Within r2SCAN+rVV10, the band of the Si-O stretch of O bonded to Hf and Si (mixed with the Hf-O stretch of O bonded to Hf and Si; the higher in wavenumber of 2 such; one mode per cell) at the reacting site after the step Hf-O-H* + SiMe3(NMe2) → Hf-O-SiMe3* + HNMe2 (earlier: HfCl4 binds at O-H and loses Cl as HCl, then H2O replaces the grafted group's Cl with OH, releasing HCl (three times)) on α-cristobalite SiO2(101) with 4.9 single silanols per nm² (1.6 nm² cell) (remark: not checked against measurements; the product may have lower forms) is found to have an infrared intensity (per cell, field normal to the surface) of 230 km/mol.